Crystal  Space group  System  Functional  Remark  Result
SnZrPb2O6  Fm-3m, No. 225  -  rSCAN  -  electron effective mass m* 0.30 mₑ
ordered MoS1.5Se0.5  P3m1, No. 156  +2.4% shear strain between [11-20] and [0001]  PBE+D3(BJ)  without LO-TO splitting  highest phonon wavenumber at q = 0 (without LO–TO splitting) 462 cm⁻¹
MoTiSe4  P-6m2, No. 187  -  PBE+D3(BJ)  -  a-axis length 3.355 Å; cell parameter along the c axis 12.47 Å; D_calc 6.281 g/cm3; mean nearest-neighbour distance 2.539 Å; smallest first-neighbour distance of titanium 2.537 Å; longest Ti bond length in the first coordination shell 2.537 Å
NiCo2Si6  I4/mmm, No. 139  -  GGA-PBE  -  a-axis length 3.799 Å; cell parameter along the c axis 16.14 Å; D_calc 4.921 g/cm3; mean nearest-neighbour distance 2.314 Å; smallest first-neighbour distance of silicon 2.301 Å; longest Si bond length in the first coordination shell 2.346 Å